DFT results

With WC, we obtain for Nb5Fe in Cmmm a computed bandgap energy of 0.00 eV.
With B1WC, we obtain for AgAlSnS4 in I-4 (+1.6% (001) biaxial strain) a computed bandgap energy of 2.61 eV.
With r2SCAN+D4, we obtain for Mg3Zn3S2Se2Te2 in P1 a computed bandgap energy of 1.96 eV.
Calculations on K4Sr4AsPBi2 in I4mm with DFT-HSE06 yield a computed bandgap energy of 1.26 eV.
With HSE03+SOC, we obtain for HfTi3CN2 in Imm2 a computed bandgap energy of 0.00 eV.
Calculations on Hf3TaS6TeSe in Cm with rVV10 yield a computed bandgap energy of 0.00 eV.
Calculations on MgYPdAg in F-43m with M06-SX yield a computed bandgap energy of 0.00 eV.
With BLYP, we obtain for Ti3Ir2PtAl3 in P-62m a computed bandgap energy of 0.00 eV.
Calculations on PbSiP2 in I-42d with DFT-HSE06 yield a computed bandgap energy of 0.32 eV.
With DFT-PBEsol, we obtain for CuAgHgSnSe2Te2 in C2 (+1.6% biaxial strain in the (010) plane) a computed bandgap energy of 0.00 eV.
With DFT-HSE06, we obtain for CuPt3 in Pmmm a computed bandgap energy of 0.00 eV.
Calculations on In4Ga3AlAs8 in P-4m2 (on the lattice of In4Ga3AlSb8) with sX-LDA yield a computed bandgap energy of 0.00 eV.
With DFT-HSE06, we obtain for W2HfSi2C5 in P3m1 (lattice fixed to that of W2TiSi2C5) a computed bandgap energy of 0.00 eV.
Calculations on Ca2In2O5 in I-42m with DFT-PBEsol yield a computed bandgap energy of 1.39 eV.
With OFR2, we obtain for In2Ga2PSb3 in Cm (at 3 gigapascals) a computed bandgap energy of 0.35 eV.
Calculations on Li2HgGeS2Te2 in C2 with DFT-PBEsol yield a computed bandgap energy of 0.95 eV.
With HSEsol, we obtain for SrZn2Ga3 in P6/mmm a computed bandgap energy of 0.00 eV.
Calculations on SrMgZn2F8 in Cmmm (+0.8% biaxial strain in the (001) plane) with DFT-r2SCAN yield a computed bandgap energy of 5.54 eV.
With DFT-HSE06, we obtain for Mn2Ge3S2Se3 in R3m (at 0.5 gigapascals) (remark: doubtful) a computed bandgap energy of 0.80 eV.
With DFT-HSE06, we obtain for half-Heusler ScAuSn in F-43m ([001] axis strained uniaxially by -1%) a computed bandgap energy of 0.26 eV.
With DFT-HSE06, we obtain for Pt5Li in C2/m a computed bandgap energy of 0.00 eV.
Calculations on Ir4BiSb3P4 in P1 with DFT-HSE06 yield a computed bandgap energy of 1.12 eV.
With r2SCAN+D3(BJ), we obtain for Ca2CdIBr5 in Cm (+2.4% uniaxial strain along [010]) a computed bandgap energy of 3.26 eV.
With DFT-HSE06, we obtain for In3B2As5 in I-4m2 (remark: doubtful) a computed bandgap energy of 0.40 eV.